Calculated properties

Crystal  System  Theory  Remark  Result
Ru(0001) with a (2×2) overlayer of 0.25 ML O in hcp hollow sites  MoF6 adsorbed, 1.01 nm² cell  transition-state theory on optB88-vdW//r2SCAN+rVV10  not checked against measurements  Arrhenius activation energy of molecular desorption (250 °C) 0.71 eV; log10 of the rate constant of molecular desorption in s⁻¹ (150 °C) 8.3; log10 of the rate constant of molecular desorption in s⁻¹ (250 °C) 9.9; log10 of the rate constant of molecular desorption in s⁻¹ (350 °C) 11.0; log10 of the rate constant of molecular desorption in s⁻¹ (450 °C) 11.8
amorphous TiO2 with 4.1 OH per nm²  tricarbonyl(2,3-dimethylbutadiene)ruthenium adsorbed, 1.46 nm² cell  transition-state theory on ωB97M-V//r2SCAN+rVV10  not checked against measurements; its electronic state is in doubt; one patch of a glass that a learned potential made  Arrhenius activation energy of molecular desorption (250 °C) 0.95 eV; log10 of the rate constant of molecular desorption in s⁻¹ (150 °C) 6.8; log10 of the rate constant of molecular desorption in s⁻¹ (250 °C) 9.0; log10 of the rate constant of molecular desorption in s⁻¹ (350 °C) 10.5; log10 of the rate constant of molecular desorption in s⁻¹ (450 °C) 11.5
clean W(110)  tetrakis(ethylmethylamido)hafnium adsorbed on a full inhibitor layer of butanethiol (bound by BuSH → C4H9* + S* + ½ H2; 2.7 per nm²), 1.48 nm² cell  transition-state theory on r2SCAN+rVV10  not checked against measurements; with estimated vibrations  Arrhenius activation energy of molecular desorption (250 °C) 0.99 eV; log10 of the prefactor of molecular desorption in s⁻¹ (250 °C) 20.4; log10 of the rate constant of molecular desorption in s⁻¹ (150 °C) 8.7; log10 of the rate constant of molecular desorption in s⁻¹ (250 °C) 10.9; log10 of the rate constant of molecular desorption in s⁻¹ (350 °C) 12.5
amorphous HfO2 surface with an OH density of 6.7 nm⁻²  bis(ethylcyclopentadienyl)ruthenium adsorbed on a full inhibitor layer of acetic acid (bound by AcOH + OH* → C2H3O2* + H2O; 6.7 per nm²), 1.19 nm² cell  transition-state theory on optB88-vdW//r2SCAN+rVV10  not checked against measurements; one patch of a glass that a learned potential made; with estimated vibrations  Arrhenius activation energy of molecular desorption (250 °C) 0.84 eV; log10 of the rate constant of molecular desorption in s⁻¹ (150 °C) 8.2; log10 of the rate constant of molecular desorption in s⁻¹ (250 °C) 10.2; log10 of the rate constant of molecular desorption in s⁻¹ (350 °C) 11.5
amorphous Al2O3 surface with an OH density of 7.2 nm⁻²  1-octanethiol adsorbed, 2.22 nm² cell  transition-state theory on HSE06-D3(BJ)//r2SCAN+rVV10  not checked against measurements; one patch of a glass that a learned potential made; the slab has a lower form  Arrhenius activation energy of molecular desorption (250 °C) 1.29 eV; log10 of the rate constant of molecular desorption in s⁻¹ (150 °C) 4.0; log10 of the rate constant of molecular desorption in s⁻¹ (250 °C) 7.0; log10 of the rate constant of molecular desorption in s⁻¹ (350 °C) 9.0; log10 of the rate constant of molecular desorption in s⁻¹ (450 °C) 10.4
Ru(0001) surface covered by disordered RuO2 with 3.8 OH/nm² (Ru native-oxide model)  HfCl4 adsorbed, 1.57 nm² cell  transition-state theory on rev-vdW-DF2//r2SCAN+rVV10  not checked against measurements; includes a change of the surface's moments; its electronic state is in doubt; one patch of a glass that a learned potential made  Arrhenius activation energy of molecular desorption (250 °C) 1.53 eV; log10 of the rate constant of molecular desorption in s⁻¹ (150 °C) -0.8; log10 of the rate constant of molecular desorption in s⁻¹ (250 °C) 2.7; log10 of the rate constant of molecular desorption in s⁻¹ (350 °C) 5.0; log10 of the rate constant of molecular desorption in s⁻¹ (450 °C) 6.7
methylated amorphous SiO2 (a model of SiOCH), with 2.8 Si-CH3 and 1.4 OH per nm²  tetrakis(dimethylamido)hafnium adsorbed on a full inhibitor layer of (dimethylamino)trimethylsilane (bound by SiMe3(NMe2) + H* → SiC3H9* + C2H7N; 0.7 per nm²), 1.45 nm² cell  transition-state theory on HSE06-D3(BJ)//r2SCAN+rVV10  not checked against measurements; one patch of a glass that a learned potential made; the slab may have a lower form; with estimated vibrations  Arrhenius activation energy of molecular desorption (250 °C) 0.84 eV; log10 of the rate constant of molecular desorption in s⁻¹ (150 °C) 9.0; log10 of the rate constant of molecular desorption in s⁻¹ (250 °C) 11.0; log10 of the rate constant of molecular desorption in s⁻¹ (350 °C) 12.2
bare Co(0001)  H2O adsorbed on a full inhibitor layer of aniline (bound by aniline → C6H6N* + ½ H2; 2.0 per nm²), 1.47 nm² cell  transition-state theory on optB88-vdW//r2SCAN+rVV10  r2SCAN+rVV10 missed its lab check on layers' densities and losses; includes a rearrangement of the surface  Arrhenius activation energy of molecular desorption (250 °C) 0.38 eV; log10 of the rate constant of molecular desorption in s⁻¹ (150 °C) 11.0; log10 of the rate constant of molecular desorption in s⁻¹ (250 °C) 11.9; log10 of the rate constant of molecular desorption in s⁻¹ (350 °C) 12.4; log10 of the rate constant of molecular desorption in s⁻¹ (450 °C) 12.8
bare TiN(100)  bis(cyclopentadienyl)ruthenium adsorbed on a full inhibitor layer of butanal (bound by butanal → C4H7O* + ½ H2; 5.6 per nm²), 1.78 nm² cell  transition-state theory on r2SCAN+rVV10  not checked against measurements; with estimated vibrations  Arrhenius activation energy of molecular desorption (250 °C) 0.51 eV; log10 of the prefactor of molecular desorption in s⁻¹ (250 °C) 16.3; log10 of the rate constant of molecular desorption in s⁻¹ (150 °C) 10.2; log10 of the rate constant of molecular desorption in s⁻¹ (250 °C) 11.4; log10 of the rate constant of molecular desorption in s⁻¹ (350 °C) 12.1
hydroxylated m-ZrO2(-111) slab carrying 4.5 bridging OH per nm²  dicarbonyl(cyclopentadienyl)(ethyl)ruthenium adsorbed, 1.33 nm² cell  transition-state theory on rev-vdW-DF2//r2SCAN+rVV10  not checked against measurements  Arrhenius activation energy of molecular desorption (250 °C) 0.60 eV; log10 of the rate constant of molecular desorption in s⁻¹ (150 °C) 11.6; log10 of the rate constant of molecular desorption in s⁻¹ (250 °C) 12.9
clean Mo(110)  Mo(CO)6 adsorbed on a full inhibitor layer of trimethoxy(phenyl)silane (bound by SiPh(OMe)3 → SiC9H13O3* + ½ H2; 1.3 per nm²), 1.54 nm² cell  transition-state theory on r2SCAN+rVV10  not checked against measurements; with estimated vibrations  Arrhenius activation energy of molecular desorption (250 °C) 0.84 eV; log10 of the prefactor of molecular desorption in s⁻¹ (250 °C) 20.5; log10 of the rate constant of molecular desorption in s⁻¹ (150 °C) 10.6; log10 of the rate constant of molecular desorption in s⁻¹ (250 °C) 12.5
amorphous MoO3, OH coverage 4.1 nm⁻² (native MoOx model)  MoCl5 adsorbed on a full inhibitor layer of butanethiol (bound by BuSH + OH* → C4H9S* + H2O; 4.1 per nm²), 1.46 nm² cell  transition-state theory on r2SCAN+rVV10  not checked against measurements; one patch of a glass that a learned potential made; with estimated vibrations  Arrhenius activation energy of molecular desorption (400 °C) 0.59 eV; log10 of the prefactor of molecular desorption in s⁻¹ (400 °C) 16.5; log10 of the rate constant of molecular desorption in s⁻¹ (250 °C) 10.8; log10 of the rate constant of molecular desorption in s⁻¹ (400 °C) 12.1; log10 of the rate constant of molecular desorption in s⁻¹ (550 °C) 12.9
amorphous Si3N4 surface with 4.3 NH2 nm⁻² and 4.3 NH nm⁻²  Mo(CO)6 adsorbed on a full inhibitor layer of acetic acid (bound by AcOH + NH2* → C2H3O2* + NH3; 4.3 per nm²), 1.16 nm² cell  transition-state theory on ωB97M-V//r2SCAN+rVV10  not checked against measurements; one patch of a glass that a learned potential made; the slab has a lower form; with estimated vibrations  Arrhenius activation energy of molecular desorption (250 °C) 0.56 eV; log10 of the rate constant of molecular desorption in s⁻¹ (150 °C) 9.7; log10 of the rate constant of molecular desorption in s⁻¹ (250 °C) 11.0; log10 of the rate constant of molecular desorption in s⁻¹ (350 °C) 11.8
bare Cu(111)  (cyclopentadienyl)tris(dimethylamido)hafnium adsorbed on a full inhibitor layer of ethanol (bound by EtOH → C2H5O* + ½ H2; 4.7 per nm²), less one molecule per cell,, 1.48 nm² cell  transition-state theory on optB88-vdW//r2SCAN+rVV10  not checked against measurements; the inhibitors move aside, over an unknown barrier; with estimated vibrations  Arrhenius activation energy of molecular desorption (250 °C) 0.92 eV; log10 of the rate constant of molecular desorption in s⁻¹ (150 °C) 8.1; log10 of the rate constant of molecular desorption in s⁻¹ (250 °C) 10.2; log10 of the rate constant of molecular desorption in s⁻¹ (350 °C) 11.7
amorphous Ta2O5 with 4.7 OH per nm²  (2,4-dimethylpentadienyl)(ethylcyclopentadienyl)ruthenium adsorbed, 1.27 nm² cell  transition-state theory on ωB97M-V//r2SCAN+rVV10  not checked against measurements; one patch of a glass that a learned potential made; the slab has a lower form  Arrhenius activation energy of molecular desorption (250 °C) 1.44 eV; log10 of the rate constant of molecular desorption in s⁻¹ (150 °C) 1.5; log10 of the rate constant of molecular desorption in s⁻¹ (250 °C) 4.9; log10 of the rate constant of molecular desorption in s⁻¹ (350 °C) 7.1; log10 of the rate constant of molecular desorption in s⁻¹ (450 °C) 8.7
clean Pt(111)  tricarbonyl(trimethylenemethane)ruthenium adsorbed on a full inhibitor layer of trimethoxy(propyl)silane (bound by Si(nPr)(OMe)3 → SiC6H15O3* + ½ H2; 1.8 per nm²), less one molecule per cell,, 1.67 nm² cell  transition-state theory on r2SCAN+rVV10  not checked against measurements; with estimated vibrations  Arrhenius activation energy of molecular desorption (250 °C) 3.73 eV; log10 of the prefactor of molecular desorption in s⁻¹ (250 °C) 18.9; log10 of the rate constant of molecular desorption in s⁻¹ (150 °C) -25.5; log10 of the rate constant of molecular desorption in s⁻¹ (250 °C) -17.0; log10 of the rate constant of molecular desorption in s⁻¹ (350 °C) -11.3